First-principles data

Formula  Symmetry  Functional  Result  experiment
Mn<sub>3</sub>SiC  Cmcm  DFT (r2SCAN)  density 6.24 g/cm³; energy above competing phases -1 meV/atom; cohesive energy 4.63 eV/atom; states at Fermi level 0.35 per eV per atom  -
CaAg  Cmcm  optB86b-vdW  density 4.72 g/cm³; energy above competing phases -30 meV/atom; states at Fermi level 0.68 per eV per atom  -
Ba<sub>2</sub>Ti<sub>2</sub>O<sub>5</sub>  P4/mmm  DFT (r2SCAN)  density 5.78 g/cm³; energy above competing phases 49 meV/atom; cohesive energy 6.21 eV/atom; states at Fermi level 0.19 per eV per atom  -
NpNi<sub>4</sub>Pt  F-43m  DFT (r2SCAN)  density 13.60 g/cm³; energy above competing phases 41 meV/atom; cohesive energy 5.10 eV/atom; states at Fermi level 1.54 per eV per atom  -
CuTiVS<sub>4</sub>  Pmma  DFT (r2SCAN)  density 3.94 g/cm³; energy above competing phases -5 meV/atom; cohesive energy 4.78 eV/atom; states at Fermi level 0.26 per eV per atom  -
BaHfN2  P4/nmm  DFT (r2SCAN)  density 7.97 g/cm³; energy above competing phases -115 meV/atom; cohesive energy 6.07 eV/atom  -
defect chalcopyrite ZnGa<sub>2</sub>S<sub>4</sub>  -  DFT (r2SCAN)  density 3.77 g/cm³; energy above competing phases -30 meV/atom; cohesive energy 3.60 eV/atom  density = 3.8 g/cm³ (defect chalcopyrite, structure assignment uncertain)
Sc<sub>5</sub>Ru<sub>3</sub>  P6<sub>3</sub>/mcm  DFT (r2SCAN)  density 5.82 g/cm³; energy above competing phases 93 meV/atom; cohesive energy 5.33 eV/atom; states at Fermi level 0.67 per eV per atom  -
spinel Co<sub>2</sub>GeO<sub>4</sub>  -  DFT (r2SCAN)  density 5.88 g/cm³; cohesive energy 4.96 eV/atom  -
Ce<sub>3</sub>Au<sub>2</sub>Bi<sub>2</sub>Sb  P6<sub>3</sub>/mmc  r²SCAN+rVV10  density 9.68 g/cm³; energy above competing phases 15 meV/atom; cohesive energy 4.54 eV/atom; states at Fermi level 0.04 per eV per atom  -
chalcopyrite AgInTe<sub>2</sub>  -  r²SCAN+rVV10  density 5.93 g/cm³; energy above competing phases -20 meV/atom; cohesive energy 3.03 eV/atom  density = 6.08 g/cm³ (chalcopyrite), cohesive energy = 2.68 eV per atom (mass spectrometry)
BiInSeS2  P21/m  vdW-DF-cx  density 5.97 g/cm³; energy above competing phases 41 meV/atom  -